DFT results

According to rev-vdW-DF2, Hf2MoTiN4 [I4/mmm] has a density of states within about 0.2 eV of the Fermi level of 0.576 states/eV per atom.

According to r²SCAN, TaMo₃ [P4/mmm, #123] (at the lattice parameters of WMo₃) (remark: doubtful) has a density of states within about 0.2 eV of the Fermi level of 0.478 states/eV per atom.

According to PBE, LiGaSb [P6₃mc, #186] (at the lattice parameters of LiGaGe) has a density of states within about 0.2 eV of the Fermi level of 0.435 states/eV per atom.

According to PBEsol, bcc potassium metal has a density of states within about 0.2 eV of the Fermi level of 0.735 states/eV per atom, a mean Fermi velocity of 8.368 10⁵ m/s, a Drude plasma energy (mean over directions) of 4.224 eV and a resistivity times mean free path, ρλ (mean over directions) of 21.82 10⁻¹⁶ Ω m². As measured, K (Im-3m) has a plasma energy of 3.9 eV.

At the optB86b-vdW level, ScCdGe [P6₃mc, #186] shows a density of states within about 0.2 eV of the Fermi level of 0.469 states/eV per atom.

At the vdW-DF-cx level, PtTe [P6₃/mmc, #194] (remark: doubtful) shows a density of states within about 0.2 eV of the Fermi level of 0.600 states/eV per atom and a mean Fermi velocity of 5.872 10⁵ m/s.

At the LDA level, YRu2Si2 [I4/mmm] shows a density of states within about 0.2 eV of the Fermi level of 0.510 states/eV per atom.

At the PBE level, Ta2CSi [Pmm2] shows a density of states within about 0.2 eV of the Fermi level of 0.564 states/eV per atom and a mean Fermi velocity of 3.244 10⁵ m/s.